Q: What does DFT (r2SCAN) give for Ag24RuSb7O32 in C2 (remark: the magnetic order is undecided)?
A: The net magnetization is 0.05 μB/atom.